| compound | space group | theory | result |
|---|---|---|---|
| Ag3NpSe4 | C2/m, monoclinic | DFT (r2SCAN) | N_4d(E_F) of Ag in states/(eV·Ag atom) 0.17; N_6d(E_F) of Np in states/(eV·Np atom) 0.058; N_5f(E_F) of Np in states/(eV·Np atom) 0.30; N_4p(E_F) of Se in states/(eV·Se atom) 0.42 |
| Ir2WZn | P4/mmm, tetragonal | DFT (r2SCAN) | N_5d(E_F) of W in states/(eV·W atom) 0.59; N_5d(E_F) of Ir in states/(eV·Ir atom) 0.42; N_3d(E_F) of Zn in states/(eV·Zn atom) 0.016 |